compound, space group, system, functional, result, experiment
hexagonal barium titanate, P6_3/mmc, -, PBEsol, calculated smallest direct gap 1.841 eV, "BaTiO3 (tetragonal, P4mm): smallest direct gap = 3.13 eV (single crystal, 298 K, from k^2 extrapolation, optical absorption edge)"
HfVN2, P-6m2, -, PW91, density of states within about 0.2 eV of the Fermi level 0.464 states/eV per atom, -
ZrTi5C2N2, C2, -, MACE-MPA-0 (machine-learned potential), volume 12.2 Å³/atom, -
ZnCd2WN4, Pc, -1.5% biaxial strain in the (001) plane, PBE0@PBE, calculated band gap 3.29 eV, -